r2SCAN shifted to the HSE06 gap gives TlAgMg2F6 [Fm-3m] a direct absorption edge (α = 10 μm⁻¹) of 5.14 eV, an α at 589 nm (direct transitions only) of 0.00 per μm and a theoretical maximum power conversion efficiency of a 0.5 μm thick solar cell from direct absorption of 0.0 %.
r2SCAN+rVV10 shifted to the HSE06 gap predicts that rubidium sodium indium chloride (Rb2NaInCl6) [Fm-3m, cubic] has a direct absorption edge (α = 10 μm⁻¹) of 5.84 eV, an α at 589 nm (direct transitions only) of 0.00 per μm and a theoretical maximum power conversion efficiency of a 0.5 μm thick solar cell from direct absorption of 0.0 %.
r2SCAN shifted to the HSE06 gap predicts that CsMgAsO4·6H2O [F-43m] has a direct absorption edge (α = 10 μm⁻¹) of 7.41 eV, an α at 589 nm (direct transitions only) of 0.00 per μm and a theoretical maximum power conversion efficiency of a 0.5 μm thick solar cell from direct absorption of 0.0 %.
r2SCAN shifted to the HSE06 gap predicts that Er2Ti2O7 pyrochlore has a direct absorption edge (α = 10 μm⁻¹) of 4.73 eV, an α at 589 nm (direct transitions only) of 0.00 per μm and a theoretical maximum power conversion efficiency of a 0.5 μm thick solar cell from direct absorption of 0.0 %.
r2SCAN+rVV10 shifted to the HSE06 gap gives elpasolite Cs2LiYCl6 [Fm-3m, cubic] a direct absorption edge (α = 10 μm⁻¹) of 6.66 eV, an α at 589 nm (direct transitions only) of 0.00 per μm and a theoretical maximum power conversion efficiency of a 0.5 μm thick solar cell from direct absorption of 0.0 %.
r2SCAN+rVV10 shifted to the HSE06 gap predicts that ZrBrCl2 [Amm2] has a direct absorption edge (α = 10 μm⁻¹) of 1.21 eV and a theoretical maximum power conversion efficiency of a 0.5 μm thick solar cell from direct absorption of 27.1 %.
r2SCAN shifted to the HSE06 gap predicts that BaCaYSbO6 [F-43m, cubic] has a direct absorption edge (α = 10 μm⁻¹) of 6.30 eV, an α at 589 nm (direct transitions only) of 0.00 per μm and a theoretical maximum power conversion efficiency of a 0.5 μm thick solar cell from direct absorption of 0.0 %.
r2SCAN shifted to the HSE06 gap predicts that sodium lithium niobium oxide (NaLi3Nb4O12) [Im-3, cubic] has a direct absorption edge (α = 10 μm⁻¹) of 4.01 eV, an α at 589 nm (direct transitions only) of 0.00 per μm and a theoretical maximum power conversion efficiency of a 0.5 μm thick solar cell from direct absorption of 0.1 %.
r2SCAN shifted to the HSE06 gap predicts that rubidium sodium protactinium oxide (RbNa3Pa4O12) [Im-3, cubic] has a direct absorption edge (α = 10 μm⁻¹) of 5.78 eV, an α at 589 nm (direct transitions only) of 0.00 per μm and a theoretical maximum power conversion efficiency of a 0.5 μm thick solar cell from direct absorption of 0.0 %.
r2SCAN shifted to the HSE06 gap predicts that francium sodium rhodium fluoride (Fr2NaRhF6) [Fm-3m, cubic] has a direct absorption edge (α = 10 μm⁻¹) of 7.31 eV, an α at 589 nm (direct transitions only) of 0.00 per μm and a theoretical maximum power conversion efficiency of a 0.5 μm thick solar cell from direct absorption of 0.0 %.
r2SCAN shifted to the HSE06 gap predicts that elpasolite Rb2KGaF6 has a direct absorption edge (α = 10 μm⁻¹) of 9.32 eV, an α at 589 nm (direct transitions only) of 0.00 per μm and a theoretical maximum power conversion efficiency of a 0.5 μm thick solar cell from direct absorption of 0.0 %.
r2SCAN shifted to the HSE06 gap predicts that rubidium lithium ytterbium fluoride (Rb2LiYbF6) [Fm-3m, cubic] has a direct absorption edge (α = 10 μm⁻¹) of 13.18 eV, an α at 589 nm (direct transitions only) of 0.00 per μm and a theoretical maximum power conversion efficiency of a 0.5 μm thick solar cell from direct absorption of 0.0 %.
r2SCAN+rVV10 shifted to the HSE06 gap gives Fr2RbSbBr6 [Fm-3m] a direct absorption edge (α = 10 μm⁻¹) of 3.77 eV, an α at 589 nm (direct transitions only) of 0.00 per μm and a theoretical maximum power conversion efficiency of a 0.5 μm thick solar cell from direct absorption of 1.0 %.
r2SCAN shifted to the HSE06 gap predicts that LaGaF6 [Fm-3m] has a direct absorption edge (α = 10 μm⁻¹) of 9.13 eV, an α at 589 nm (direct transitions only) of 0.00 per μm and a theoretical maximum power conversion efficiency of a 0.5 μm thick solar cell from direct absorption of 0.0 %.
r2SCAN shifted to the HSE06 gap gives Rb2KAlF6 [Fm-3m] a direct absorption edge (α = 10 μm⁻¹) of 9.97 eV, an α at 589 nm (direct transitions only) of 0.00 per μm and a theoretical maximum power conversion efficiency of a 0.5 μm thick solar cell from direct absorption of 0.0 %.
r2SCAN shifted to the HSE06 gap predicts that lead lutetium aluminum oxide (Pb2LuAl3O8) [Pn-3m, cubic] has a direct absorption edge (α = 10 μm⁻¹) of 5.04 eV, an α at 589 nm (direct transitions only) of 0.00 per μm and a theoretical maximum power conversion efficiency of a 0.5 μm thick solar cell from direct absorption of 0.0 %.
r2SCAN+U shifted to the HSE06 gap gives potassium lithium manganese fluoride (KLi3Mn4F12) [Im-3, cubic] a direct absorption edge (α = 10 μm⁻¹) of 6.99 eV, an α at 589 nm (direct transitions only) of 0.00 per μm and a theoretical maximum power conversion efficiency of a 0.5 μm thick solar cell from direct absorption of 0.0 %.
r2SCAN shifted to the HSE06 gap gives cesium potassium rhodium hydride (Cs2KRhH6) [Fm-3m, cubic] a direct absorption edge (α = 10 μm⁻¹) of 5.10 eV, an α at 589 nm (direct transitions only) of 0.00 per μm and a theoretical maximum power conversion efficiency of a 0.5 μm thick solar cell from direct absorption of 0.0 %.
r2SCAN+rVV10 shifted to the HSE06 gap gives rubidium gold iodide (Rb2AuI5) [I4mm, tetragonal] a direct absorption edge (α = 10 μm⁻¹) of 1.10 eV and a theoretical maximum power conversion efficiency of a 0.5 μm thick solar cell from direct absorption of 26.0 %.
r2SCAN+U shifted to the HSE06 gap gives Cs2NaMoF6 [Fm-3m] a direct absorption edge (α = 10 μm⁻¹) of 8.17 eV, an α at 589 nm (direct transitions only) of 0.00 per μm and a theoretical maximum power conversion efficiency of a 0.5 μm thick solar cell from direct absorption of 0.0 %.
r2SCAN shifted to the HSE06 gap gives strontium lutetium oxide (SrLu2O4) [Fd-3m, cubic] a direct absorption edge (α = 10 μm⁻¹) of 5.96 eV, an α at 589 nm (direct transitions only) of 0.00 per μm and a theoretical maximum power conversion efficiency of a 0.5 μm thick solar cell from direct absorption of 0.0 %.
r2SCAN+U shifted to the HSE06 gap gives Ni2GeO4 [Fd-3m] a direct absorption edge (α = 10 μm⁻¹) of 5.23 eV, an α at 589 nm (direct transitions only) of 0.00 per μm and a theoretical maximum power conversion efficiency of a 0.5 μm thick solar cell from direct absorption of 0.0 %.
r2SCAN shifted to the HSE06 gap predicts that potassium bismuth oxide (K3BiO3) [I-43m, cubic] has a direct absorption edge (α = 10 μm⁻¹) of 4.12 eV, an α at 589 nm (direct transitions only) of 0.00 per μm and a theoretical maximum power conversion efficiency of a 0.5 μm thick solar cell from direct absorption of 0.0 %.
r2SCAN+rVV10 shifted to the HSE06 gap predicts that K2AuCl4 [P4/mmm] has a direct absorption edge (α = 10 μm⁻¹) of 1.79 eV and a theoretical maximum power conversion efficiency of a 0.5 μm thick solar cell from direct absorption of 10.0 %.
r2SCAN+rVV10 shifted to the HSE06 gap predicts that Cs6RaCl8 [Fm-3m] has a direct absorption edge (α = 10 μm⁻¹) of 6.90 eV, an α at 589 nm (direct transitions only) of 0.00 per μm and a theoretical maximum power conversion efficiency of a 0.5 μm thick solar cell from direct absorption of 0.0 %.
r2SCAN+rVV10 shifted to the HSE06 gap gives cesium plutonium chloride (Cs2PuCl6) [Fm-3m, cubic] a direct absorption edge (α = 10 μm⁻¹) of 4.88 eV, an α at 589 nm (direct transitions only) of 0.00 per μm and a theoretical maximum power conversion efficiency of a 0.5 μm thick solar cell from direct absorption of 0.7 %.
r2SCAN shifted to the HSE06 gap gives cesium potassium gold fluoride (Cs2KAuF6) [Fm-3m, cubic] a direct absorption edge (α = 10 μm⁻¹) of 3.12 eV, an α at 589 nm (direct transitions only) of 0.00 per μm and a theoretical maximum power conversion efficiency of a 0.5 μm thick solar cell from direct absorption of 1.1 %.
r2SCAN shifted to the HSE06 gap + SOC predicts that Rb2PoCl6 [Fm-3m] has a direct absorption edge (α = 10 μm⁻¹) of 3.32 eV, an α at 589 nm (direct transitions only) of 0.00 per μm and a theoretical maximum power conversion efficiency of a 0.5 μm thick solar cell from direct absorption of 1.8 %.
r2SCAN shifted to the HSE06 gap predicts that Na4Ga3Ge3O12(BH4) sodalite has a direct absorption edge (α = 10 μm⁻¹) of 6.12 eV, an α at 589 nm (direct transitions only) of 0.00 per μm and a theoretical maximum power conversion efficiency of a 0.5 μm thick solar cell from direct absorption of 0.0 %.
r2SCAN+U shifted to the HSE06 gap gives Mn3Cr4CmO12 [Im-3, cubic] a direct absorption edge (α = 10 μm⁻¹) of 3.70 eV, an α at 589 nm (direct transitions only) of 0.00 per μm and a theoretical maximum power conversion efficiency of a 0.5 μm thick solar cell from direct absorption of 2.2 %.
r2SCAN+rVV10 shifted to the HSE06 gap gives cesium cadmium zinc chloride (Cs2CdZnCl6) [Fm-3m, cubic] a direct absorption edge (α = 10 μm⁻¹) of 5.71 eV, an α at 589 nm (direct transitions only) of 0.00 per μm and a theoretical maximum power conversion efficiency of a 0.5 μm thick solar cell from direct absorption of 1.0 %.
r2SCAN shifted to the HSE06 gap + SOC gives cesium strontium lead fluoride (Cs2SrPbF6) [Fm-3m, cubic] a direct absorption edge (α = 10 μm⁻¹) of 5.73 eV, an α at 589 nm (direct transitions only) of 0.00 per μm and a theoretical maximum power conversion efficiency of a 0.5 μm thick solar cell from direct absorption of 0.0 %.